First-principles data

Calculations on Os2Al3 (I4/mmm) (0.2 at.% excess Os) with RPBE + dilute-defect thermodynamics (remark: the same calculation in r2SCAN missed its lab check on diffusion in compounds; a lower path may exist; uses lower magnetic states in which it wasn't relaxed) yield an effective Ea of diffusion by the Os vacancy mechanism at 300 °C, basal plane, sum of formation and migration energies of 4.64 eV, a Q_eff for basal-plane diffusion via divacancies at 300 °C, E_f + Em of 4.70 eV and an in-plane (basal) effective diffusion activation energy for interstitial Os at 300 °C, sum of formation and migration energies of 5.73 eV.